{"formula": "gas-phase ion-pair formation e⁻ + MoCl2(PMe3) → MoCl2⁻ + PMe3⁺ + e⁻", "xc": "B2GP-PLYP-D3(BJ)//ωB97X-D3(BJ)", "remark": "not checked against measurements", "thermochemical threshold at 0 K [eV]": 7.25}
{"formula": "ionizing collision of an electron with a free CoOCl molecule producing CoCl + O⁺ + 2e", "xc": "B2GP-PLYP-D3(BJ)//ωB97X-D3(BJ)", "remark": "not checked against measurements; spin-contaminated; an electronic state is unsure", "thermochemical threshold at 0 K [eV]": 18.48}
{"formula": "the gas-phase ion-pair formation e⁻ + AuMe(PH3) → AuMe⁻ + PH3⁺ + e⁻", "xc": "CCSD(T)//ωB97X-D3(BJ)", "remark": "not checked against measurements", "thermochemical threshold at 0 K [eV]": 10.62}
{"formula": "gas-phase DEA pathway of Bi(SH)3 with Bi(SH)2⁻ as the ionic fragment and SH as the neutral fragment", "xc": "ωB97M-V//ωB97X-D3(BJ)", "remark": "not checked against measurements", "thermochemical threshold at 0 K [eV]": 0.26}
{"formula": "electron-induced dipolar dissociation of gaseous CoF2(OH) into CoF2⁺ and OH⁻", "xc": "B2GP-PLYP-D3(BJ)//ωB97X-D3(BJ)", "remark": "not checked against measurements", "thermochemical threshold at 0 K [eV]": 11.49}
{"formula": "gas-phase dissociative electron attachment e⁻ + Ta(NtBu)(OH)2 → Ta(NtBu)(OH) + OH⁻", "xc": "ωB97M-V//ωB97X-D3(BJ)", "remark": "not checked against measurements; spin-contaminated", "thermochemical threshold at 0 K [eV]": 3.76}
{"formula": "electron-induced dipolar dissociation of gaseous As(OH)2 into As(OH)⁺ and OH⁻", "xc": "ωB97M-V//ωB97X-D3(BJ)", "remark": "not checked against measurements", "thermochemical threshold at 0 K [eV]": 10.16}
{"formula": "dissociative electron attachment to gas-phase BFI2 yielding F⁻ and BI2", "xc": "r2SCAN-D4//ωB97X-D3(BJ)", "remark": "not checked against measurements", "thermochemical threshold at 0 K [eV]": 3.44}
{"formula": "gas-phase dissociative ionization e⁻ + HfF4(NCMe) → HfF4 + MeCN⁺ + 2 e⁻", "case": "NCMe: acetonitrile", "xc": "r2SCAN-D4//ωB97X-D3(BJ)", "remark": "not checked against measurements", "thermochemical threshold at 0 K [eV]": 12.49}
{"formula": "gas-phase negative ion formation via e⁻ + GeH4 → GeH3⁻ + H", "xc": "CCSD(T)//ωB97X-D3(BJ)", "remark": "not checked against measurements", "thermochemical threshold at 0 K [eV]": 2.00}
{"formula": "the gas-phase dissociative electron attachment e⁻ + IrO2I → IrOI⁻ + O", "xc": "r2SCAN-D4//ωB97X-D3(BJ)", "remark": "not checked against measurements; a ground state's spin is unsure", "thermochemical threshold at 0 K [eV]": 2.90}
{"formula": "gas-phase dissociative ionization e⁻ + GeH2Et → GeHEt + H⁺ + 2 e⁻", "xc": "B2GP-PLYP-D3(BJ)//ωB97X-D3(BJ)", "remark": "not checked against measurements", "thermochemical threshold at 0 K [eV]": 15.92}
{"formula": "the gas-phase dissociative ionization e⁻ + TeCl(NH2) → TeCl + NH2⁺ + 2 e⁻", "xc": "B2GP-PLYP-D3(BJ)//ωB97X-D3(BJ)", "remark": "not checked against measurements", "thermochemical threshold at 0 K [eV]": 13.39}
{"formula": "dissociative electron attachment to gas-phase WFCl4 yielding Cl⁻ and WFCl3", "xc": "PBE0-D3(BJ)//ωB97X-D3(BJ)", "remark": "not checked against measurements", "thermochemical threshold at 0 K [eV]": -0.44}
{"formula": "the gas-phase ion-pair formation e⁻ + Si(OEt)3 → Si(OEt)2⁻ + OEt⁺ (rearranged) + e⁻", "xc": "r2SCAN-D4//ωB97X-D3(BJ)", "remark": "not checked against measurements", "thermochemical threshold at 0 K [eV]": 9.33}
{"formula": "electron-impact fragmentation of OsI4 gas into the cation OsI3⁺ and the atomic anion I⁻", "xc": "B2GP-PLYP-D3(BJ)//ωB97X-D3(BJ)", "remark": "not checked against measurements", "thermochemical threshold at 0 K [eV]": 7.38}